Simulation summary

With HSE06 on r2SCAN geometries, we obtain for an O atom (bonded to 2 In and 1 Ga at 1.81 to 2.14 Å) in amorphous InGaZnO4 with a low mass density of 5.53 g cm⁻³ (defect-free, quenched sample 1) (remark: such values missed their lab check; a learned potential made the glass) an oxygen-17 quadrupolar coupling C_Q of 5.17 MHz. Calculations on the etch step (*O)3Si(OH) + HCOOH(g) → (*O)2Si(OCHO)(OH) + *OH (HCOOH breaking the Si-O back bond) on amorphous SiO2 with a surface OH density of 4.1 nm⁻² (at the Si that starts bonded to O at 1.59, O at 1.62, O at 1.64 and O at 1.65 Å, whose 1.62 Å bond breaks, 1.45 nm² cell) with r2SCAN+rVV10 (remark: this method missed its lab check on barriers; one patch of a glass that a learned potential made; one site of one small amorphous model; the saddle may be that of another motion; the surface is metastable, as it has a lower form) yield a reaction barrier measured from the adsorbed initial state of 1.38 eV, a TS energy relative to isolated reactants of 0.45 eV and a reverse activation barrier of 0.10 eV. With transition-state theory on r2SCAN+rVV10, we obtain for the reaction Hf(NMe2)4 → C8H23HfN4* + H* (by C-H scission; Hf(NMe2)4 = tetrakis(dimethylamido)hafnium) at a full inhibitor layer of thiophene (bound by thiophene → C4H4S*; 2.7 per nm²), less one molecule per cell, on clean (110) facet of W (1.48 nm² cell, gas at 10 Pa) (remark: not checked against measurements; assumes that the H is carried off; with estimated vibrations) a log10 of the net rate per site in s⁻¹ at 150 °C, ignoring competing reactions of 0.0, a log10 of the net rate per site in s⁻¹ at 250 °C, ignoring competing reactions of -1.3 and a log10 of the net rate per site in s⁻¹ at 350 °C, ignoring competing reactions of -2.1. Calculations on the reaction Mo(CO)6 → Mo(CO)5* + CO at a full inhibitor layer of 1-octanethiol (bound by OctSH + OH* → C8H17S* + H2O; 4.5 per nm²), less one molecule per cell, on amorphous Al2O3 with 7.2 OH/nm² (1.11 nm² cell) with r2SCAN+rVV10 (remark: not checked against measurements; from a constrained structure, not a true saddle; one patch of a glass that a learned potential made; the slab has a lower form) yield an ETS relative to the separated reactants of 3.81 eV and an energy barrier with respect to the adsorbed state of 4.29 eV. Calculations on CF3CHO* → CF3CO* + H* on Ru(0001) with harmonic transition-state theory on r2SCAN+rVV10//rev-vdW-DF2 (remark: the same calculation in rev-vdW-DF2 missed its lab check on barriers) yield a 200 °C forward rate constant, log10(k/s⁻¹) of 12.0, a 300 °C forward rate constant, log10(k/s⁻¹) of 12.3, a 400 °C forward rate constant, log10(k/s⁻¹) of 12.5, a common logarithm of the rate constant of the back reaction in s⁻¹ per site, at 300 °C and unit coverages of 7.6 and a log10 γ at 300 °C, γ = reaction probability per gas-surface collision of 0.0. Calculations on the polar Pca2₁ phase of Hf0.5Zr0.5O2 with 3.12 cat.% Ba and compensating vacancies on 1.56% of O sites ((001) film at +2% biaxial strain, one quasi-random Zr16Hf15BaO63 cell, single domain, axis 1 the long one and 3 along the polarization as counted from fluorite) with r²SCAN (remark: not checked against measurements) yield a piezoelectric modulus e33 of -2.23 C/m2, a piezoelectric modulus e31 of -3.91 C/m2, a piezoelectric modulus e32 of -2.43 C/m2, a piezoelectric modulus e15 of -0.74 C/m2 and a piezoelectric modulus e24 of 0.29 C/m2. With harmonic transition-state theory on RPBE//rev-vdW-DF2, we obtain for the reaction SiFI* → SiF* + I* on Si-terminated NbSi2(10-12) a 200 °C forward rate constant, log10(k/s⁻¹) of 11.5, a 300 °C forward rate constant, log10(k/s⁻¹) of 11.7, a 400 °C forward rate constant, log10(k/s⁻¹) of 11.8 and a common logarithm of the rate constant of the back reaction in s⁻¹ per site, at 300 °C and unit coverages of 3.7. Calculations on the gas-phase reaction cyclo[CH(SiH3)CHCHCHCH] → Cp + SiH3 with a collision-limit estimate on PBE0-D3(BJ) with Lindemann falloff (remark: not checked against measurements) yield an upper bound on the rate constant as log10(k/s⁻¹), 300 °C, 100 Pa N2 of -7.1. Calculations on the cleavage of adsorbed CHCHC into adsorbed CHCC and one H adatom on the Si-terminated (021) face of TiSi2 in the C49 structure (lattice constants ordered a < c < b) with RPBE//rev-vdW-DF2 (remark: a much lower path may exist) yield a barrier height from the adsorbed reactant to the transition state of 1.63 eV. With r²SCAN, we obtain for slip by 1/6[11-2] on (111) in CdTe (space group F-43m) (in the glide set, with 10×10²⁰ free holes per cm³) a slip vector magnitude of 2.677 Å. With PBEsol on HSE06 geometries, we obtain for a substitutional titanium dopant (Ti_{Si}) in diamond cubic silicon (charge -1, spin 1/2, about D2d symmetry, nucleus: Ti with 4 Si at 2.50 Å, part of the defect and with the most spin) (remark: transition-metal guests' couplings missed their lab check; sensitive to the k-mesh; much of the isotropic part may be the PAW potential's error; the orbital term is left out, and may be large) a ⁴⁷Ti Fermi contact term a_iso of 5.31 MHz. With r2SCAN + transition-state theory, we obtain for oxygen vacancy in amorphous Ga–Zn–O (Ga:Zn = 5:1) (174-atom sample no. 3) (remark: a learned potential made the glass; not checked against measurements; corrected for the glass's own relaxation) a common logarithm of the defect's effective diffusion coefficient in cm² s⁻¹, 100 °C, EF = EC, trapping at charge 0 included of -21.8, a common logarithm of the defect's effective diffusion coefficient in cm² s⁻¹, 200 °C, EF = EC, trapping at charge 0 included of -17.4, a common logarithm of the defect's effective diffusion coefficient in cm² s⁻¹, 300 °C, EF = EC, trapping at charge 0 included of -14.6 and a common logarithm of the defect's effective diffusion coefficient in cm² s⁻¹, 400 °C, EF = EC, trapping at charge 0 included of -12.6. Calculations on P21/c Hf0.5Zr0.5O2 with 12.5% of the cations replaced by Ce (clamped to the polar phase's (001) plane at +2% biaxial strain, in its own lowest orientation, one quasi-random Hf14Zr14Ce4O64 cell) with r2SCAN+rVV10 (remark: not checked against measurements) yield an εr^S (static, mean) of 20.5, a static permittivity normal to the film at fixed strain, with its long axis in the film's plane and its twofold axis in the film's plane of 23.0, a mean optical dielectric constant of 4.95, an ε_min^S (static, smallest principal value) of 17.8, an ε2^S (static, ε1^S ≤ ε2^S ≤ ε3^S, principal values) of 20.5 and a largest principal static dielectric constant at fixed strain of 23.0. With scalar-relativistic MP2, we obtain for a neutral F atom interacting with a neutral Co atom in vacuum (lowest electronic state found, relative to the separate atoms) (remark: not checked against measurements; less sure, as one determinant describes the pair poorly) a V(r = 1.5 Å) of -3.713 eV. With optB88-vdW//rev-vdW-DF2, we obtain for adsorbed cyclo-CH2CH2CH2CHCH on the Si-terminated (210) surface of HfSi (indexed with b < c < a) (remark: the same calculation in rev-vdW-DF2 missed its lab check) a binding energy to the surface (negative if bound) of -1.01 eV and an E_form using CH4 gas and H2 gas as references of 3.79 eV. Calculations on a near-interface hydrogen interstitial in HfO2/SiO2/strained Si0.75Ge0.25(001) (lattice-matched in plane to Si) (0.7 Å into the amorphous SiO2 from interface 4, the lower (001) face of Si0.75Ge0.25 against SiO2, bonded to 1 O at charge +1, bonded to 1 Si at charge -1, Fermi level at the VBM of Si0.75Ge0.25, against H2 molecules) with HISS (remark: one site in one model; its depth differs with its charge; not checked against measurements) yield a ΔHf (q = +1) of 0.03 eV. Calculations on B-N bond breaking by F⁻(aq) in SiBN modeled as a B(OH)2-NHSiH3 cluster (3 further explicit waters, etchant at 1 mol/L, associative path) with DLPNO-CCSD(T)/CBS//B3LYP-D4 plus ωB97M-V/SMD solvation (remark: this method missed its lab check) yield an activation free energy at 25 °C (largest rise from the reactants or any earlier minimum) of 79.1 kJ/mol and a log10 of the Eyring rate constant per bond (s⁻¹) at 25 °C and 1 M etchant of -1.1. Calculations on Si on the Al sublattice at the Σ9 (221)[1-10] symmetric tilt GB of CsCl-ordered RuAl (substituting for Al 2.6 Å from the boundary plane, one solute atom per 0.80 nm²) with r²SCAN (remark: not checked against measurements) yield a segregation energy E_seg (zero: solute substituting in bulk RuAl, negative: bound) of -0.15 eV. With r²SCAN, we obtain for an yttrium substitutional on titanium (Y_{Ti}) in anatase titania (charge -1, atom: O with 2 Ti at 1.91 to 1.93 Å and 1 Y at 2.24 Å, 2.2 Å from the defect) a ground-state partial charge on oxygen from Bader analysis of -1.20 e and a Bader charge difference Δq of O (defective minus pristine crystal) of -0.04 e. With ωB97M-V/SMD//B3LYP-D4, we obtain for Si-Si bond breaking by H2O with the aid of F⁻(aq) for silicon modeled as a SiH(SiH3)2-SiH3 cluster (3 further explicit waters, etchant at 1 mol/L, associative path) (remark: this method missed its lab check) a G(product complex) − G(separated reactants) at 25 °C of -28.1 kJ/mol. Calculations on CH4 surface species on a Mo3Si(110) slab with silicon termination with detailed balance with unit sticking on r2SCAN+rVV10//rev-vdW-DF2 (remark: the same calculation in rev-vdW-DF2 missed its lab check on binding energies) yield a base-10 logarithm of the desorption rate constant in s⁻¹ at 200 °C of 10.9, a base-10 logarithm of the desorption rate constant in s⁻¹ at 300 °C of 11.0 and a base-10 logarithm of the desorption rate constant in s⁻¹ at 400 °C of 11.1. With r2SCAN+rVV10, we obtain for the reaction MoCp2H2 → C10H11Mo* + H* (by C-H scission; MoCp2H2 = bis(cyclopentadienyl)dihydridomolybdenum) at a full inhibitor layer of acetylacetone (enol) (bound by Hacac → C5H7O2* + ½ H2; 3.3 per nm²), less one molecule per cell, on bare Mo(110) (1.54 nm² cell) a C–H distance of the forming or breaking bond in the activated complex of 1.35 Å, a H–Mo distance of the forming or breaking bond in the activated complex of 2.43 Å and a C–Mo distance of the forming or breaking bond in the activated complex of 2.22 Å. With rev-vdW-DF2//r2SCAN+rVV10, we obtain for the reaction O-H* + MoCp2H2 → O-MoH2(C5H5)* + CpH (MoCp2H2 = bis(cyclopentadienyl)dihydridomolybdenum) on hydroxylated monoclinic ZrO2(-111) with 4.5 bridging OH nm⁻² (1.33 nm² cell) (remark: r2SCAN+rVV10 missed its lab check on barriers; includes a rearrangement of the surface) an energy barrier with respect to the adsorbed state of 1.55 eV. Calculations on free-standing 1T-PtSe2 monolayer with an H interstitial inside the layer with dielectric-dependent range-separated hybrid r2SCAN (remark: the same atoms are lower as another defect; such values missed their lab check) yield a (+1/0) defect level above the top of the valence band of 0.31 eV, a (+1/0) defect level below the bottom of the conduction band of 2.16 eV and a (+1/0) charge transition level relative to the vacuum level of -6.13 eV. Calculations on the oxygen–vacancy complex (O_{N}–V_{Al}) in wurtzite aluminum nitride (space group P6_3mc, No. 186) (charge -1, spin 1/2, about C1 symmetry, nucleus: N with 4 Al at 1.89 to 1.90 Å, 2.9 Å from the atom with the most spin) with PBEsol on HSE06 geometries yield an a_iso(¹⁴N) of 2.39 MHz, an axial part b of the ¹⁴N hyperfine interaction (A∥ = a_iso + 2b) of 2.67 MHz, a ¹⁴N NQCC of -0.08 MHz and a ∫(ρ↑ − ρ↓) dV over the atom's Voronoi cell of 0.048 electrons. With (RPA+rSE)@PBEsol//r2SCAN+rVV10, we obtain for the reaction HCl(g) → HCl(surface, split or whole) on (10-10) surface of wurtzite ZnO with 6.0 HCl per nm² adsorbed on the bare surface (1.34 nm² cell) (remark: not checked against measurements) a mean reaction energy between zero coverage and this coverage of -1.84 eV. With transition-state theory on optB88-vdW//r2SCAN+rVV10, we obtain for the reaction O-H* + HfCp(NMe2)3 → O-Hf(C5H5)(NMe2)2* + HNMe2 (HfCp(NMe2)3 = (cyclopentadienyl)tris(dimethylamido)hafnium) at a full inhibitor layer of methanesulfonic acid (bound by MeSO3H + OH* → CH3SO3* + H2O; 4.2 per nm²) on amorphous HfO2 with 6.7 OH/nm² (1.19 nm² cell, gas at 10 Pa) (remark: not checked against measurements; a higher saddle may lie on the way; an unconfirmed saddle; one patch of a glass that a learned potential made; with estimated vibrations) a decadic logarithm of the rate coefficient in s⁻¹ for reaction out of the adsorbed state at 250 °C of -18.6. With r2SCAN+rVV10//rev-vdW-DF2, we obtain for chlorine adatom on chlorine-precovered iridium (111) (6.8 × 10¹⁴ preadsorbed atoms/cm²) (1.03 nm² cell) (remark: the same calculation in rev-vdW-DF2 missed its lab check on clean surfaces) a binding energy to the surface (negative if bound) of -3.02 eV and a coverage-induced change in adsorption energy from the clean surface (positive if weaker) of 0.38 eV. Calculations on an In atom (neighbours O at 2.09, 2.11 and 2.27 Å; nearest metal In at 3.20 Å; 2.19 Å from the defect) with the most spin in its sphere at an O vacancy (charge +1; the missing O was bonded to 3 In and 1 Zn; nearest metals In at 2.2 Å, In at 2.2 Å, Zn at 2.7 Å, In at 2.8 Å and Zn at 3.7 Å) in amorphous multicomponent oxide with In, Ga and Zn cations in a mole ratio of 10:1:1 with LAK on r2SCAN geometries (remark: not checked against measurements; a learned potential made the glass; the isotropic part lacks core polarization; this form is never the stable one in HSE06) yield an A_iso(¹¹⁵In) of 4710 MHz, a principal ¹¹⁵In hyperfine coupling constant of least magnitude of 4617 MHz, an intermediate-magnitude principal value of the ¹¹⁵In hyperfine tensor of 4617 MHz and a largest-magnitude principal value of the ¹¹⁵In hyperfine tensor of 4895 MHz. Calculations on the exchange reaction SnCl4(g) + AlH3(g) → SnHCl3(g) + AlH2Cl(g) with collision theory for hard spheres 5 Å across (remark: not checked against measurements; no saddle was found, and the real rate may be far lower) yield an upper limit to log₁₀ k at 100 °C (high-pressure limit, k in cm³ molecule⁻¹ s⁻¹) of -9.4, an upper limit to log₁₀ k at 200 °C (high-pressure limit, k in cm³ molecule⁻¹ s⁻¹) of -9.3, an upper limit to log₁₀ k at 300 °C (high-pressure limit, k in cm³ molecule⁻¹ s⁻¹) of -9.3 and an upper limit to log₁₀ k at 400 °C (high-pressure limit, k in cm³ molecule⁻¹ s⁻¹) of -9.2.